At the DFT-r2SCAN level, the 10 O atoms (those within 4 Å of the defect) at an O vacancy (charge +2; the missing O was bonded to 1 In, 1 Ga and 2 Zn; nearest metals In at 2.3 Å, Zn at 2.4 Å, Zn at 2.5 Å, Ga at 2.8 Å and Zn at 3.4 Å) in low-density a-InGaZnO4 model with ρ = 5.24 g·cm⁻³ (remark: not checked against measurements; a learned potential made the glass; without the cell's charged background, about 0.2 eV higher per unit of positive charge) shows a site-averaged initial-state O 1s CLBE shift relative to the same sites without the defect of 0.34 eV.
At the DFT-r2SCAN level, the 105 O atoms in amorphous mixed oxide of indium, gallium and zinc in the atomic proportions 10:1:1 (non-defective cell, melt-quench realization 1) (remark: not checked against measurements; a learned potential made the glass) shows an O 1s XPS binding energy shift from the all-O average (initial-state approximation, mean of the 9 sites bonded to 2 In and 1 Ga) of 0.01 eV, an initial-state ⟨ΔEB⟩ for O 1s (4 sites coordinated by 2 In, 1 Ga and 1 Zn, relative to ⟨EB⟩ of all O sites) of 0.08 eV, an O 1s XPS binding energy shift from the all-O average (initial-state approximation, mean of the 4 sites bonded to 2 In and 1 Zn) of -0.22 eV, a site-averaged O 1s binding energy shift ΔEB neglecting final-state effects for the 24 atoms with a first coordination shell of 3 In, relative to the overall O average of -0.21 eV, an O 1s XPS binding energy shift from the all-O average (initial-state approximation, mean of the 10 sites bonded to 3 In and 1 Ga) of 0.35 eV and an O 1s XPS binding energy shift from the all-O average (initial-state approximation, mean of the 16 sites bonded to 3 In and 1 Zn) of 0.05 eV.
According to PBEsol on HSE06 geometries, the model's 7 O atoms bonded to two In and two Zn in the amorphous In3GaZn2O8 in a stack of amorphous Al2O3 film on amorphous In3GaZn2O8 (remark: atoms' shifts narrowly missed their lab check; one small model of the interface) has an average initial-state O 1s core-level shift relative to the mean binding energy inside the amorphous In3GaZn2O8 of 0.11 eV, a lowest value of the initial-state O 1s core-level shift (CLS) with the mean line inside the a-In3GaZn2O8 layer taken as zero of -0.11 eV and an upper end of the range of initial-state O 1s binding-energy shifts from the average line inside the a-In3GaZn2O8 of 0.47 eV.
According to PBEsol on HSE06 geometries, the model's 53 O atoms bonded to three Hf in the amorphous HfO2 in a stack of amorphous HfO2 on amorphous SiO2 (model 2) (remark: atoms' shifts narrowly missed their lab check; one small model of the interface) has an average initial-state O 1s core-level shift relative to the mean binding energy inside the amorphous HfO2 of -0.11 eV, a lowest value of the initial-state O 1s core-level shift (CLS) with the mean line inside the a-HfO2 layer taken as zero of -0.71 eV and an upper end of the range of initial-state O 1s binding-energy shifts from the average line inside the a-HfO2 of 0.77 eV.
According to PBEsol on HSE06 geometries, the model's 32 O atoms bonded to two Hf and one Si in the amorphous HfSiO4 in a stack of HfSiO4/Si(001) interface (remark: atoms' shifts narrowly missed their lab check; one small model of the interface) has an average initial-state O 1s core-level shift relative to the mean binding energy inside the amorphous HfSiO4 of 0.28 eV, a lowest value of the initial-state O 1s core-level shift (CLS) with the mean line inside the a-HfSiO4 layer taken as zero of -0.51 eV and an upper end of the range of initial-state O 1s binding-energy shifts from the average line inside the a-HfSiO4 of 0.98 eV.
At the DFT-r2SCAN level, the 90 O atoms in amorphous indium zinc oxide with an atomic In:Zn ratio of 1:1 (non-defective cell, melt-quench realization 3) (remark: not checked against measurements; a learned potential made the glass) shows an O 1s XPS binding energy shift from the all-O average (initial-state approximation, mean of the 6 sites bonded to 2 In and 1 Zn) of -0.23 eV, an O 1s XPS binding energy shift from the all-O average (initial-state approximation, mean of the 23 sites bonded to 2 In and 2 Zn) of 0.03 eV, an O 1s XPS binding energy shift from the all-O average (initial-state approximation, mean of the 27 sites bonded to 3 In and 1 Zn) of 0.04 eV, a site-averaged O 1s binding energy shift ΔEB neglecting final-state effects for the 8 atoms with a first coordination shell of 4 In, relative to the overall O average of 0.23 eV, an O 1s XPS binding energy shift from the all-O average (initial-state approximation, mean of the 18 sites bonded to 1 In and 3 Zn) of -0.09 eV and a site-averaged O 1s binding energy shift ΔEB neglecting final-state effects for the 3 atoms with a first coordination shell of 4 Zn, relative to the overall O average of -0.04 eV.
At the DFT-r2SCAN level, the 12 non-hydroxyl O atoms (those within 4 Å of the defect) at interstitial H (charge -1; as a hydroxyl; nearest metals Ga at 2.4 Å, In at 2.7 Å, In at 2.9 Å, Zn at 2.9 Å and In at 3.1 Å) in amorphous mixed oxide of indium, gallium and zinc in the atomic proportions 2:1:1 (remark: not checked against measurements; a learned potential made the glass; the structure isn't a minimum in HSE06; it may ionize in a larger cell; metals trap two of the electrons, and in HSE06 such forms are almost never as stable as charge +1; includes a lasting rearrangement of the glass; without the cell's charged background, about 0.2 eV higher per unit of positive charge) shows a site-averaged initial-state O 1s CLBE shift relative to the same sites without the defect of -0.25 eV.
At the DFT-r2SCAN level, the 11 non-hydroxyl O atoms (those within 4 Å of the defect) at interstitial H (charge -1; as a hydroxyl; nearest metals Zn at 2.5 Å, Ga at 2.5 Å, In at 2.6 Å, Zn at 2.6 Å and Zn at 2.9 Å) in amorphous mixed oxide of indium, gallium and zinc in the atomic proportions 1:3:6 (remark: not checked against measurements; a learned potential made the glass; metals trap two of the electrons, and in HSE06 such forms are almost never as stable as charge +1; includes a lasting rearrangement of the glass; without the cell's charged background, about 0.2 eV higher per unit of positive charge) shows a site-averaged initial-state O 1s CLBE shift relative to the same sites without the defect of -0.15 eV.
According to DFT-r2SCAN, the 9 O atoms (those within 4 Å of the defect) at interstitial H (charge -1; as H on metal; nearest metals Zn at 1.9 Å, In at 2.0 Å, In at 2.2 Å, Zn at 3.2 Å and Ga at 3.3 Å) in amorphous mixed oxide of indium, gallium and zinc in the atomic proportions 5:1:6 (remark: not checked against measurements; a learned potential made the glass; usually not the lowest form at this charge; without the cell's charged background, about 0.2 eV higher per unit of positive charge) has a site-averaged initial-state O 1s CLBE shift relative to the same sites without the defect of -0.20 eV.
At the PBEsol on HSE06 geometries level, the model's 6 O atoms bonded to four Al in the amorphous Al2O3 in a stack of Al2O3 on As-terminated In0.5Ga0.5As(001) (remark: atoms' shifts narrowly missed their lab check; one small model of the interface; the alloy is an ordered stand-in) shows an average initial-state O 1s core-level shift relative to the mean binding energy inside the amorphous Al2O3 of 0.37 eV, a lowest value of the initial-state O 1s core-level shift (CLS) with the mean line inside the a-Al2O3 layer taken as zero of -0.50 eV and an upper end of the range of initial-state O 1s binding-energy shifts from the average line inside the a-Al2O3 of 0.97 eV.
At the DFT-r2SCAN level, the 11 non-hydroxyl O atoms (those within 4 Å of the defect) at interstitial H (charge +1; as a hydroxyl; nearest metals Ga at 2.3 Å, Zn at 2.4 Å, Ga at 3.3 Å, Zn at 3.3 Å and Zn at 3.4 Å) in amorphous mixed oxide of indium, gallium and zinc in the atomic proportions 1:3:2 (remark: not checked against measurements; a learned potential made the glass; without the cell's charged background, about 0.2 eV higher per unit of positive charge) shows a site-averaged initial-state O 1s CLBE shift relative to the same sites without the defect of 0.09 eV.
At the DFT-r2SCAN level, the 10 O atoms (those within 4 Å of the defect) at interstitial H (charge -1; as H on metal; nearest metals Ga at 1.6 Å, Ga at 2.4 Å, Ga at 2.7 Å, Ga at 2.8 Å and Zn at 3.4 Å) in amorphous mixed oxide of indium, gallium and zinc in the atomic proportions 1:2:1 (remark: not checked against measurements; a learned potential made the glass; usually not the lowest form at this charge; without the cell's charged background, about 0.2 eV higher per unit of positive charge) shows a site-averaged initial-state O 1s CLBE shift relative to the same sites without the defect of -0.23 eV.
According to DFT-r2SCAN, the 96 O atoms in amorphous mixed oxide of indium, gallium and zinc in the atomic proportions 3:1:2 (non-defective cell, melt-quench realization 1) (remark: not checked against measurements; a learned potential made the glass) has an O 1s XPS binding energy shift from the all-O average (initial-state approximation, mean of the 3 sites bonded to 2 Ga and 1 Zn) of 0.15 eV, an O 1s XPS binding energy shift from the all-O average (initial-state approximation, mean of the 10 sites bonded to 2 In and 1 Ga) of -0.17 eV, an initial-state ⟨ΔEB⟩ for O 1s (6 sites coordinated by 2 In, 1 Ga and 1 Zn, relative to ⟨EB⟩ of all O sites) of 0.16 eV, an O 1s XPS binding energy shift from the all-O average (initial-state approximation, mean of the 6 sites bonded to 2 In and 1 Zn) of -0.45 eV, an O 1s XPS binding energy shift from the all-O average (initial-state approximation, mean of the 8 sites bonded to 2 In and 2 Zn) of 0.09 eV and a site-averaged O 1s binding energy shift ΔEB neglecting final-state effects for the 5 atoms with a first coordination shell of 3 In, relative to the overall O average of -0.19 eV.
At the DFT-r2SCAN level, the 12 O atoms (those within 4 Å of the defect) at an O vacancy (charge 0; the missing O was bonded to 3 Ga; nearest metals Ga at 1.6 Å, Ga at 1.6 Å, Ga at 3.0 Å, Ga at 3.1 Å and Ga at 3.8 Å) in a-Ga2O3 (remark: not checked against measurements; a learned potential made the glass) shows a site-averaged initial-state O 1s CLBE shift relative to the same sites without the defect of -0.07 eV.
According to DFT-r2SCAN, the 13 O atoms (those within 4 Å of the defect) at an O vacancy (charge 0; the missing O was bonded to 1 In, 1 Ga and 1 Zn; nearest metals Zn at 1.7 Å, In at 1.8 Å, Ga at 2.4 Å, Zn at 2.9 Å and In at 3.2 Å) in amorphous mixed oxide of indium, gallium and zinc in the atomic proportions 2:1:2 (remark: not checked against measurements; a learned potential made the glass) has a site-averaged initial-state O 1s CLBE shift relative to the same sites without the defect of 0.11 eV.
According to DFT-r2SCAN, the 10 non-hydroxyl O atoms (those within 4 Å of the defect) at interstitial H (charge +1; as a hydroxyl; nearest metals In at 2.5 Å, In at 2.6 Å, In at 2.7 Å, In at 2.8 Å and In at 3.0 Å) in a-In2O3 (remark: not checked against measurements; a learned potential made the glass; without the cell's charged background, about 0.2 eV higher per unit of positive charge) has a site-averaged initial-state O 1s CLBE shift relative to the same sites without the defect of -0.04 eV.